Calculated properties

compound; case; method; remark; mean energy of the Tl s level in the conduction band (above the valence band edge) [eV]; bottom of the Tl s level in the conduction band (above the valence band edge) [eV]; top of the Tl s level in the conduction band (above the valence band edge) [eV]; filling of the Tl s level in the conduction band [%]; share on Tl of the Tl s level in the conduction band [%]
β-phase Ga2O3 (C2/m) at a doping level of 3.2×10²¹ cm⁻³ (Tl substituting for 8.33% of the Ga atoms); neutral dopants periodically arranged on C_s sites with 6-fold oxygen coordination, undoped lattice constants from r2SCAN, SOC omitted; HSE06 on r2SCAN geometries; not checked against measurements; 5.61; 5.37; 5.79; 0.0; 39